First-principles data

r2SCAN+D4 with independent particles and HSE06's gap, at long wavelengths run on lithium monophosphide (LiP) (P3₂21, trigonal), gap: HSE06, wavelength: 589, thickness: 500 finished: static refractive index in the independent-particle approximation = 3.44, IPA birefringence Δn(0) in the static limit = 0.838
r2SCAN+rVV10 with independent particles and HSE06's gap, at long wavelengths run on monoclinic sodium metathioantimonite (C2/c, monoclinic), gap: HSE06, wavelength: 589, thickness: 500 finished: static refractive index in the independent-particle approximation = 2.79, IPA birefringence Δn(0) in the static limit = 0.403